r2SCAN meta-GGA gives monoclinic ZnCr2O7 [P2_1] a mean net atomic charge of Zn from Bader analysis of 1.48 e, a mean net atomic charge of Cr from Bader analysis of 2.21 e and a mean net atomic charge of O from Bader analysis of -0.84 e.

r2SCAN meta-GGA gives trigonal EuB12H12 [P31c] an in-plane electron effective mass m*ab of 4.0 m0 and a me*[001] of 6.2 m0.

r2SCAN meta-GGA predicts that orthorhombic Cu2AlF6 [Pnnm] has a shear modulus of 19.1 GPa, an E-modulus of 51.0 GPa, a Poisson ratio (ν) of 0.33, a calculated density of 4.05 g/cc, a B of 42.8 GPa and an AU of 1.6.

r2SCAN meta-GGA predicts that hexagonal Li2TaVSe4 [P-6m2] has a density of states at the Fermi energy of 0.16 per eV per atom.

r2SCAN meta-GGA gives tetragonal BaAu3In4 [P4/mmm] a 5p orbital population per Ba atom (occupied states) of 6.0, a mean energy of the filled barium 5p states measured from the Fermi level of -13.75 eV, a 5d orbital population per Au atom (occupied states) of 9.6, a mean energy of the filled gold 5d states measured from the Fermi level of -4.86 eV, a 5s orbital population per In atom (occupied states) of 1.3 and a mean energy of the filled indium 5s states measured from the Fermi level of -5.36 eV.

r2SCAN meta-GGA predicts that orthorhombic Sc3NSe [Cmcm] has a cell volume per atom of 16.3 Å^3/atom.

r²SCAN+rVV10 gives monoclinic SbNSe [P2_1/c] a stiffness coefficient c11 of 9.2 GPa, a stiffness coefficient c12 of 0.8 GPa, a stiffness coefficient c13 of 2.9 GPa, a stiffness coefficient c22 of 14.4 GPa, a stiffness coefficient c23 of 13.7 GPa and a stiffness coefficient c33 of 28.2 GPa.

r²SCAN shifted to the HSE06 gap gives monoclinic AgBiP2O7 [P2_1/c] a refractive index at 589 nm at 52° to the c axis of 1.84, a refractive index for 589 nm light polarised parallel to the b-axis of 1.84 and a refractive index at 589 nm in a direction 30° from the a axis of 1.86.

r2SCAN meta-GGA gives monoclinic HfRuGa2 [P2_1/m] a density of states at the Fermi energy of 0.48 per eV per atom.

r2SCAN meta-GGA gives anti-ThCr2Si2-type Dy2BiO2 a plasma energy of 4.82 eV, a root-mean-square Fermi velocity of 12.4 ×10⁵ m/s, a product of resistivity and mean free path of 26.2 ×10⁻¹⁶ Ω m², a lowest free-carrier plasma energy of 0.28 eV, a maximum plasma frequency of 5.90 eV and a ρ0λ along the best axis of 17.5 ×10⁻¹⁶ Ω m².

HSE06 hybrid DFT gives monoclinic Sr2YbOsO6 [P2_1/c] a calculated Eg^dir of 2.37 eV.

r2SCAN meta-GGA predicts that cubic Cs2NaPbF6 [Fm-3m] has a cell volume per atom of 18.9 Å^3/atom.

r2SCAN meta-GGA gives orthorhombic CaAl2 [Imma] a 3p orbital population per Al atom (occupied states) of 2.6 and a mean energy of the filled aluminum 3p states measured from the Fermi level of -2.72 eV.

r2SCAN meta-GGA predicts that tetragonal CaAuZnSi2 [I-4m2] has a resistivity × MFP, worst axis of 20.9 ×10⁻¹⁶ Ω m².

r2SCAN meta-GGA gives orthorhombic K2TcN3 [Cmcm] a K-site Vzz of -1.10 ×10²¹ V/m², a (Vxx − Vyy)/Vzz at the K site of 0.64, a size of the K NMR quadrupolar coupling CQ of 1.60 MHz, a highest pure quadrupole resonance frequency of potassium of 0.853 MHz, a Tc-site Vzz of 3.98 ×10²¹ V/m² and a (Vxx − Vyy)/Vzz at the Tc site of 0.89.

r2SCAN meta-GGA predicts that orthorhombic NaEuSiO4 [Pnma] has a magnetic moment on the europium atom of 5.92 μB.

r²SCAN+rVV10 gives orthorhombic Cs2HgTiS4 [Fddd] a size of the Ti NMR quadrupolar coupling CQ of 12.3 MHz, a highest pure quadrupole resonance frequency of titanium of 2.56 MHz, a S-site Vzz of 9.16 ×10²¹ V/m², a (Vxx − Vyy)/Vzz at the S site of 0.18, a size of the S NMR quadrupolar coupling CQ of 15.4 MHz and a highest pure quadrupole resonance frequency of sulfur of 7.73 MHz.

r2SCAN meta-GGA predicts that tetragonal LaRuIrGe2 [I-4m2] has an average interband ε₂ between 800 and 2500 nm of 17.

r²SCAN+rVV10 gives C14H13N3O7 [P-1] an energy above the ground-state hull of 366 meV per atom, a cohesive energy (E_coh) of 4.93 eV/atom and a calculated density of 1.64 g/cc.

r2SCAN meta-GGA gives orthorhombic LaMn2B6 [Immm] a size of the Mn NMR quadrupolar coupling CQ of 17.9 MHz and a highest pure quadrupole resonance frequency of manganese of 4.98 MHz.

r²SCAN+rVV10 predicts that triclinic C14H18HgI2N2 [P-1] has a 2p orbital population per N atom (occupied states) of 3.4, a normalized first moment of the occupied N 2p projected density of states about the VBM of -3.93 eV, a 1s orbital population per H atom (occupied states) of 0.7, a normalized first moment of the occupied H 1s projected density of states about the VBM of -4.96 eV, a 5d orbital population per Hg atom (occupied states) of 9.9 and a normalized first moment of the occupied Hg 5d projected density of states about the VBM of -5.51 eV.

HSE06 hybrid DFT gives monoclinic BaAgRu2O8 [C2/m] a calculated band-gap energy of 0.00 eV.

r²SCAN+rVV10 predicts that trigonal CsBaScBr6 [P-31c] has a hole eff. mass (ab plane) of 16 m0 and a hole effective mass along [001] of 5.8 m0.

r²SCAN shifted to the HSE06 gap gives rhombohedral CaCd2NpO6 [R3] a refractive index at 589 nm (E ⊥ c) of 2.10 and an index of refraction for c-polarized light (589 nm) of 2.06.

r2SCAN meta-GGA predicts that orthorhombic WFe2B4 [Immm] (remark: metallic, and in good metals electrons carry most of the heat) has a bulk/shear modulus ratio of 1.36, a longitudinal sound velocity vL of 7.46 km s⁻¹, a shear-wave speed cs of 4.55 km s⁻¹, a mean sound velocity vm of 5.02 km s⁻¹, a Debye temperature of 737 K and a minimum lattice thermal conductivity κ_min of 2.2 W/m·K.

r2SCAN meta-GGA predicts that hexagonal SmNiZn [P-62m] has a first-neighbor distance r(Ni–Zn) of 2.52 angstrom and a first-neighbor distance r(Sm–Ni) of 2.85 angstrom.

r²SCAN+rVV10 gives monoclinic InTeBr [P2_1/c] a mean In Bader volume of 22.2 Å^3, a mean Te Bader volume of 41.1 Å^3 and a mean Br Bader volume of 40.7 Å^3.

HSE06 hybrid DFT gives Cr3Se2S2 [C2/m] a calculated spin-resolved band gap (one channel) of 2.00 eV.

r2SCAN meta-GGA gives orthorhombic Eu3Pd2Sn2 [Pbcm] a heat of formation of -0.85 eV/atom.

r²SCAN+U+rVV10 gives monoclinic CsRbFe2Cl8 [C2/m] a size of the Rb NMR quadrupolar coupling CQ of 13.9 MHz, a highest pure quadrupole resonance frequency of rubidium of 7.30 MHz, a Fe-site Vzz of -1.45 ×10²¹ V/m² and a (Vxx − Vyy)/Vzz at the Fe site of 0.25.

r²SCAN+rVV10 shifted to the HSE06 gap predicts that monoclinic RuH2Cl6 [C2/c] has a static index of refraction (electronic only) of 2.23, an electronic part of the relative permittivity (εel) of 4.96, an index of refraction at 589 nm of 1.77, a birefringence in the long-wavelength limit of 0.538, a Δn at 589 nm of 1.181 and an E_onset (direct absorption, α = 1/μm) of 1.48 eV.

r²SCAN+rVV10 gives monoclinic SbAsSe3 [P2_1/m] an electron effective mass along a direction 18° from [100] of 0.17 m0, an electron effective mass along [010] of 0.43 m0 and a conduction-band effective mass at 18° from the normal to the (001) plane of 0.62 m0.